Zr4GaGe7 [I-4m2]
functional: r2SCAN, with independent particles
film's extinction coefficient k at 193 nm: 2.83
film's refractive index n at 193 nm: 1.46
thickness for an optical density of 3 at 193 nm: 38 nm

BiIn2Te [R-3m, no. 166]
functional: r2SCAN+rVV10, with independent particles
film's extinction coefficient k at 193 nm: 1.81
film's refractive index n at 193 nm: 1.13

ZnBeSi2N4 [I-4]
functional: r2SCAN with the gap of HSE06, with independent particles
film's extinction coefficient k at 193 nm: 0.25
film's refractive index n at 193 nm: 2.66

GaLi2Pd [F-43m, no. 216]
functional: r2SCAN, with independent particles
film's extinction coefficient k at 193 nm: 1.46
film's refractive index n at 193 nm: 1.06

Pd5Se8 [F-43m]
functional: r2SCAN+rVV10, with independent particles
film's extinction coefficient k at 193 nm: 0.96
film's refractive index n at 193 nm: 1.90

Ba2CdO6Te [R-3, no. 148]
functional: r2SCAN with the gap of HSE06, with independent particles
film's extinction coefficient k at 193 nm: 0.23
film's refractive index n at 193 nm: 2.27

CoFe8 [I4/mmm, no. 139]
functional: r2SCAN, with independent particles
film's extinction coefficient k at 193 nm: 1.61
film's refractive index n at 193 nm: 0.81
thickness for an optical density of 3 at 193 nm: 71 nm

Co3RuY2 [R-3m, no. 166]
functional: r2SCAN, with independent particles
film's extinction coefficient k at 193 nm: 1.95
film's refractive index n at 193 nm: 1.09

In2Pt2Sc [Pmmn, no. 59]
functional: r2SCAN+rVV10, with independent particles
film's extinction coefficient k at 193 nm: 2.03
film's refractive index n at 193 nm: 1.51

CuSb2Tb [P4/nmm, no. 129]
functional: r2SCAN, with independent particles
film's extinction coefficient k at 193 nm: 2.36
film's refractive index n at 193 nm: 1.39
thickness for an optical density of 3 at 193 nm: 46 nm

GaIn2Sn [P4/mmm, no. 123]
functional: r2SCAN+rVV10, with independent particles
film's extinction coefficient k at 193 nm: 1.95
film's refractive index n at 193 nm: 0.15

Ba2NiO6Ru [P-3m1, no. 164]
functional: r2SCAN, with independent particles
film's extinction coefficient k at 193 nm: 0.77
film's refractive index n at 193 nm: 1.68
thickness for an optical density of 3 at 193 nm: 139 nm

perovskite GdO3Ti
functional: r2SCAN+rVV10 with the gap of HSE06, with independent particles
film's extinction coefficient k at 193 nm: 0.27
film's refractive index n at 193 nm: 2.67

antiperovskite Mn3NPd [Pm-3m, no. 221]
functional: r2SCAN, with independent particles
film's extinction coefficient k at 193 nm: 1.71
film's refractive index n at 193 nm: 1.61

GdMo4O16Rb5 [P2/m, no. 10]
functional: r2SCAN+U with the gap of HSE06, with independent particles
film's extinction coefficient k at 193 nm: 1.11
film's refractive index n at 193 nm: 2.41

CaCu4In [F-43m, no. 216]
functional: r2SCAN, with independent particles
film's extinction coefficient k at 193 nm: 1.91
film's refractive index n at 193 nm: 1.09
thickness for an optical density of 3 at 193 nm: 59 nm

Sr2NiWO6 [I4/m]
functional: r2SCAN+U with the gap of HSE06, with independent particles
film's extinction coefficient k at 193 nm: 1.55
film's refractive index n at 193 nm: 1.66

Ba3MnO9Sb2 [C2/c, no. 15]
functional: r2SCAN+U with the gap of HSE06, with independent particles
film's extinction coefficient k at 193 nm: 0.34
film's refractive index n at 193 nm: 2.30

AuGaY [Pnma, no. 62]
functional: r2SCAN, with independent particles
film's extinction coefficient k at 193 nm: 2.12
film's refractive index n at 193 nm: 1.33
thickness for an optical density of 3 at 193 nm: 52 nm

Ag4InZn [C2/m, no. 12]
functional: r2SCAN, with independent particles
film's extinction coefficient k at 193 nm: 1.23
film's refractive index n at 193 nm: 0.96
thickness for an optical density of 3 at 193 nm: 92 nm

BiNiTe [P213, no. 198]
functional: r2SCAN+rVV10, with independent particles
film's extinction coefficient k at 193 nm: 1.96
film's refractive index n at 193 nm: 1.25

Mg6Rh5 [I4/mmm, no. 139]
functional: r2SCAN, with independent particles
film's extinction coefficient k at 193 nm: 1.41
film's refractive index n at 193 nm: 1.01

CaLiMgN3Si [C2/m, no. 12]
functional: r2SCAN with the gap of HSE06, with independent particles
film's extinction coefficient k at 193 nm: 0.82
film's refractive index n at 193 nm: 2.76

BNi6Si2 [P-62m, no. 189]
functional: r2SCAN, with independent particles
film's extinction coefficient k at 193 nm: 2.12
film's refractive index n at 193 nm: 2.13

Cs2Re2S5 [R-3c, no. 167]
functional: r2SCAN+rVV10 with the gap of HSE06, with independent particles
film's extinction coefficient k at 193 nm: 1.09
film's refractive index n at 193 nm: 2.02

Br2ClSc2 [C2/m, no. 12]
functional: r2SCAN with the gap of HSE06, with independent particles
film's extinction coefficient k at 193 nm: 0.79
film's refractive index n at 193 nm: 2.02

MnPd7 [Fm-3m, no. 225]
functional: r2SCAN, with independent particles
film's extinction coefficient k at 193 nm: 1.64
film's refractive index n at 193 nm: 0.88

Bi8Se3 [R-3m, no. 166]
functional: r2SCAN+D4, with independent particles
film's extinction coefficient k at 193 nm: 1.32
film's refractive index n at 193 nm: 0.84

HfMn2 [P63/mmc, no. 194]
functional: r2SCAN, with independent particles
film's extinction coefficient k at 193 nm: 2.01
film's refractive index n at 193 nm: 1.30
thickness for an optical density of 3 at 193 nm: 55 nm

Cu2La3Sn7 [Cmmm, no. 65]
functional: r2SCAN, with independent particles
film's extinction coefficient k at 193 nm: 2.25
film's refractive index n at 193 nm: 0.94

ordered Hf0.75Zr0.25O2 [P2, no. 3]
functional: r2SCAN with the gap of HSE06, with independent particles
film's extinction coefficient k at 193 nm: 0.03
film's refractive index n at 193 nm: 2.76

Ba2GaNi [R3m, no. 160]
functional: r2SCAN+rVV10, with independent particles
film's extinction coefficient k at 193 nm: 1.23
film's refractive index n at 193 nm: 1.23